First-principles data

At the DFT-r2SCAN level, the (010) surface of Cs2BaI4 in C2/m (d_slab = 10.2 Å) shows a specific surface energy of 0.2 J m⁻². According to DFT-r2SCAN, the (110) surface of NbRh in Pmma (5.1 Å film) has an average nearest-neighbor distance ⟨dNN⟩ of 2.540 Å, a slab thickness between the outermost nuclei of 4.154 Å and a smallest interatomic separation of 2.454 Å. According to DFT-r2SCAN, V_Sn^0 in AgInSn in P2/m (24 atoms per supercell) has a N(E) within ~0.4 eV of EF of 0.371 states/eV per atom. According to DFT-r2SCAN, Ir2Rh in I4/mmm has a volume per atom of 14 Å3/atom. According to DFT-HSE06, MgCdZn2Se4 in Cm has a computed largest gap near EF of 2.268 eV and a computed gap between the highest occupied and lowest unoccupied levels of 2.268 eV. According to optB88-vdW, Nb5Au in P2/m has a N(E) within ~0.4 eV of EF of 0.947 states/eV per atom. At the DFT-PBEsol level, the (001) surface of TiNb10 in C2/m (d_slab = 12.3 Å) shows a work function of 3.8 eV. At the optB86b-vdW level, Y6NiSi2 in P-62m shows a N(E) within ~0.4 eV of EF of 1.246 states/eV per atom.